First-principles data

Formula	System	Method	Remark	Result
Hf0.5Zr0.5O2:Te (12.5 cat%) in the monoclinic P21/c phase	zero stress, one Hf14Zr14Te4O64 special quasirandom structure (SQS)	r²SCAN+rVV10	-	one third of the trace of the static dielectric tensor at fixed strain 22.3; lowest principal static dielectric constant at constant strain 18.7; intermediate principal component of the static permittivity tensor (clamped) 22.9; largest eigenvalue of the static dielectric tensor at fixed strain 25.4
monoclinic (P21/c) Hf0.5Zr0.5O2 with Mg on 3.12% of the cation sites, compensating vacancies on 1.56% of the O sites and uncompensated vacancies on 3.12% of the O sites	stress-free, one quasi-random Zr16Hf15MgO61 cell	r²SCAN	not checked against measurements	one third of the trace of the static dielectric tensor at fixed strain 19.0; direction-averaged optical permittivity 5.11; lowest principal static dielectric constant at constant strain 15.7; intermediate principal component of the static permittivity tensor (clamped) 19.7; largest eigenvalue of the static dielectric tensor at fixed strain 21.6
polar orthorhombic (Pca21) HfO2 with Lu on 3.12% of the cation sites and Nb on 3.12% of the cation sites	stress-free, one quasi-random Hf30LuNbO64 cell	r²SCAN+rVV10	-	one third of the trace of the static dielectric tensor at fixed strain 21.4; static dielectric constant for E ∥ a (long axis), clamped cell 19.2; clamped static relative permittivity along b 23.3; static dielectric constant parallel to the polarization axis c at constant strain 21.8
Ba-substituted perovskite SrTiO3 (1 Ba on Sr sites per 4 formula units)	(001) film at +3% biaxial strain, space group Pmm2, pseudocubic axes a ≤ b, single domain at 0 K and fixed strain	r²SCAN+rVV10 with PBEsol's Born charges and ε∞	this method missed its lab check; for one orientation of the dopants; the cell is polar, so this may be a frozen ferroelectric's response; its symmetry isn't settled; omits the quantum motion that keeps real SrTiO3 non-polar	average static dielectric constant 49.7; total (electronic + ionic) out-of-plane dielectric constant 65.6; ε_s along a 41.8; static κ along the b axis 41.8; static k value in the c direction 65.6
zirconium-doped tetragonal HfO2 (P42/nmc) at 25% cation substitution, dopants stacked in consecutive adjacent cation planes normal to the polar structure's b axis	Hf24Zr8O64 supercell, zero stress	r²SCAN+rVV10	this method missed its lab check; functionals disagree widely	one third of the trace of the static dielectric tensor at fixed strain 69.3; lowest principal static dielectric constant at constant strain 17.3; intermediate principal component of the static permittivity tensor (clamped) 92.9; largest eigenvalue of the static dielectric tensor at fixed strain 97.7
rock-salt MgO with 1 Be for Mg in 16 formula units	(001) film clamped to the lattice of TiN, space group Cm, pseudocubic axes a ≤ b, single domain at 0 K and fixed strain	GGA-PBEsol	the same calculation in r2SCAN+rVV10 missed its lab check; r2SCAN+rVV10 misses the rise in permittivity seen in real (Be,Mg)O films	average static dielectric constant 10.5; total (electronic + ionic) out-of-plane dielectric constant 10.3; ε_s along a 10.6; static κ along the b axis 10.6; static k value in the c direction 10.3
polar orthorhombic (Pca21) ZrO2 with Ca on 3.12% of the cation sites, compensating vacancies on 1.56% of the O sites and uncompensated vacancies on 1.56% of the O sites	stress-free, one quasi-random Zr31CaO62 cell	r²SCAN	not checked against measurements	one third of the trace of the static dielectric tensor at fixed strain 26.2; direction-averaged optical permittivity 5.16; static dielectric constant for E ∥ a (long axis), clamped cell 21.9; clamped static relative permittivity along b 27.4; static dielectric constant parallel to the polarization axis c at constant strain 29.3
anatase TiO2 co-doped with 2 In and 2 Sb on Ti sites per 8 formula units	lowest-energy configuration found, relaxed to zero stress, space group P2221, parent anatase axes with a ≤ b, single domain at 0 K and constant strain	LDA	the same calculation in r2SCAN+rVV10 missed its lab check	average static dielectric constant 18.4; ε_s along a 19.5; static κ along the b axis 19.5; static k value in the c direction 16.3
tetragonal P42/nmc HfO2	lattice-matched to the polar phase's (011) plane under -1% biaxial strain, in its own preferred orientation by energy	r²SCAN	the same calculation in r2SCAN+rVV10 missed its lab check; the tetragonal cell is distorted, and is tetragonal only on average	one third of the trace of the static dielectric tensor at fixed strain 25.6; ε_⊥ at constant strain (4-fold axis in-plane) 25.6; lowest principal static dielectric constant at constant strain 18.1; intermediate principal component of the static permittivity tensor (clamped) 25.6; largest eigenvalue of the static dielectric tensor at fixed strain 33.0
o-HfO2 (Pca2₁, polar) with 3.12% of O sites vacant and uncompensated	(001) film, ε_biaxial = +2%, Hf32O62 per cell	r²SCAN+rVV10	not checked against measurements	one third of the trace of the static dielectric tensor at fixed strain 23.3; κ along the surface normal of the film (static, fixed strain) 23.1; direction-averaged optical permittivity 5.09; static dielectric constant for E ∥ a (long axis), clamped cell 20.6; clamped static relative permittivity along b 26.1; static dielectric constant parallel to the polarization axis c at constant strain 23.1
TiO2 (rutile)	(001) epilayer with 50% of the coherency strain for SnO2, I-4 structure, axes of the rutile prototype with a ≤ b, monodomain at 0 K, mechanically clamped	GGA-PBEsol	the same calculation in r2SCAN+rVV10 missed its lab check; undoped rutile TiO2 comes out much too soft	average static dielectric constant 202; total (electronic + ionic) out-of-plane dielectric constant 335; ε_s along a 136; static κ along the b axis 136; static k value in the c direction 335
ZrO2:La,F (P21/c monoclinic) with 3.12% cation-site La and 1.56% anion-site F	zero stress, one Zr31LaO63F special quasirandom structure (SQS)	LDA	-	one third of the trace of the static dielectric tensor at fixed strain 19.7; lowest principal static dielectric constant at constant strain 16.3; intermediate principal component of the static permittivity tensor (clamped) 20.3; largest eigenvalue of the static dielectric tensor at fixed strain 22.4
Hf0.5Zr0.5O2:Si (6.25 cat%) in the monoclinic P21/c phase	on a (001) polar-phase template at -2% epitaxial strain, in its own energetically favored orientation, one Hf15Zr15Si2O64 quasirandom configuration	r²SCAN	not checked against measurements; the monoclinic phase is strongly distorted	one third of the trace of the static dielectric tensor at fixed strain 19.3; static permittivity normal to the film at fixed strain, with its long axis along the film's normal and its twofold axis in the film's plane 17.4; direction-averaged optical permittivity 4.61; lowest principal static dielectric constant at constant strain 16.3; intermediate principal component of the static permittivity tensor (clamped) 18.3; largest eigenvalue of the static dielectric tensor at fixed strain 23.2
ZrO2:(In,Ta) in the polar Pca2₁ phase, on 12.5% and 12.5% of cation sites respectively	zero stress, one Zr24In4Ta4O64 special quasirandom structure (SQS)	r²SCAN	-	one third of the trace of the static dielectric tensor at fixed strain 26.3; static dielectric constant for E ∥ a (long axis), clamped cell 21.9; clamped static relative permittivity along b 28.7; static dielectric constant parallel to the polarization axis c at constant strain 28.2
Sr-doped tetragonal (P42/nmc) ZrO2 with Sr on 9.38% of cation sites and compensating vacancies on 4.69% of O sites	zero stress, one Zr29Sr3O61 special quasirandom structure (SQS)	r²SCAN+rVV10	this method missed its lab check; the tetragonal cell is distorted, and is tetragonal only on average; the cell is held, and may deform if free; nearer to cubic than to tetragonal	one third of the trace of the static dielectric tensor at fixed strain 30.9; lowest principal static dielectric constant at constant strain 26.5; intermediate principal component of the static permittivity tensor (clamped) 28.0; largest eigenvalue of the static dielectric tensor at fixed strain 38.3
Sr-doped tetragonal (P42/nmc) ZrO2 with Sr on 3.12% of cation sites and compensating vacancies on 1.56% of O sites	on a (111) polar-phase template at -3% epitaxial strain, in its own energetically favored orientation, one Zr31SrO63 quasirandom configuration	r²SCAN+rVV10	this method missed its lab check; the tetragonal cell is distorted, and is tetragonal only on average; linear only in small fields	one third of the trace of the static dielectric tensor at fixed strain 53.8; zero-frequency out-of-plane permittivity, strain-clamped, with the fourfold axis roughly 55° from the film normal 85.6; lowest principal static dielectric constant at constant strain 18.4; intermediate principal component of the static permittivity tensor (clamped) 31.0; largest eigenvalue of the static dielectric tensor at fixed strain 112.1
monoclinic (P21/c) HfO2 with Si on 6.25% of the cation sites	clamped to the polar phase's (111) plane at -3% biaxial strain, in its own lowest orientation, one quasi-random Hf30Si2O64 cell	LDA	not checked against measurements; the monoclinic phase is strongly distorted	one third of the trace of the static dielectric tensor at fixed strain 19.6; out-of-plane static dielectric constant at constant strain, long axis about 55° and twofold axis about 55° off the film normal, the normal lying in its acute angle 18.5; direction-averaged optical permittivity 4.91; lowest principal static dielectric constant at constant strain 15.3; intermediate principal component of the static permittivity tensor (clamped) 19.1; largest eigenvalue of the static dielectric tensor at fixed strain 24.6
TiO2 (rutile)	(001) epilayer with 50% of the coherency strain for RhO2, P42/mnm structure, axes of the rutile prototype with a ≤ b, monodomain at 0 K, mechanically clamped	GGA-PBEsol	the same calculation in r2SCAN+rVV10 missed its lab check; functionals disagree over twofold along one direction; undoped rutile TiO2 comes out much too soft	average static dielectric constant 355; total (electronic + ionic) out-of-plane dielectric constant 570; ε_s along a 250; static κ along the b axis 250; static k value in the c direction 570
monoclinic (P21/c) ZrO2 with Y on 3.12% of the cation sites and Ta on 3.12% of the cation sites	stress-free, one quasi-random Zr30YTaO64 cell	r²SCAN+rVV10	-	one third of the trace of the static dielectric tensor at fixed strain 20.0; lowest principal static dielectric constant at constant strain 16.2; intermediate principal component of the static permittivity tensor (clamped) 21.0; largest eigenvalue of the static dielectric tensor at fixed strain 22.7
anatase TiO2 co-doped with 1 Mg and 2 Ta on Ti sites per 8 formula units	most stable configuration found, fully relaxed cell, monoclinic Cm, parent anatase axes with a ≤ b, monodomain, constant strain, T = 0 K	GGA-PBEsol	the same calculation in r2SCAN+rVV10 missed its lab check; the cell is polar, so this may be a frozen ferroelectric's response	average static dielectric constant 75.9; ε_s along a 103; static κ along the b axis 104; static k value in the c direction 21.1
polar orthorhombic HfO2 with Ce substituting for 6.25% of the cations	(111) film, in-plane biaxial strain +2%, a single quasi-random Hf30Ce2O64 configuration	LDA	not checked against measurements	one third of the trace of the static dielectric tensor at fixed strain 24.5; κ along the surface normal of the film (static, fixed strain) 23.0; direction-averaged optical permittivity 5.33; static dielectric constant for E ∥ a (long axis), clamped cell 21.3; clamped static relative permittivity along b 27.1; static dielectric constant parallel to the polarization axis c at constant strain 25.1
tetragonal HfO2 (P42/nmc) with cation sites 6.25% occupied by Sn and O sites 3.12% vacant, uncompensated	zero stress, one Hf30Sn2O62 special quasirandom structure (SQS)	GGA-PBEsol	the same calculation in r2SCAN+rVV10 missed its lab check; the tetragonal cell is distorted, and is tetragonal only on average; the cell is held, and may deform if free	one third of the trace of the static dielectric tensor at fixed strain 44.6; lowest principal static dielectric constant at constant strain 21.9; intermediate principal component of the static permittivity tensor (clamped) 52.3; largest eigenvalue of the static dielectric tensor at fixed strain 59.6
ZrO2 in the tetragonal P42/nmc structure with Nb replacing 6.25% of the cations and N replacing 3.12% of the anions	zero stress, one Zr30Nb2O62N2 special quasirandom structure (SQS)	r²SCAN+rVV10	this method missed its lab check	one third of the trace of the static dielectric tensor at fixed strain 49.5; lowest principal static dielectric constant at constant strain 18.8; intermediate principal component of the static permittivity tensor (clamped) 60.5; largest eigenvalue of the static dielectric tensor at fixed strain 69.1
monoclinic (P21/c) ZrO2 where La and Si occupy 6.25% and 3.12% of the cation sites and compensating vacancies occupy 1.56% of the O sites	zero stress, one Zr29La2SiO63 special quasirandom structure (SQS)	LDA	-	one third of the trace of the static dielectric tensor at fixed strain 20.3; lowest principal static dielectric constant at constant strain 17.1; intermediate principal component of the static permittivity tensor (clamped) 20.6; largest eigenvalue of the static dielectric tensor at fixed strain 23.2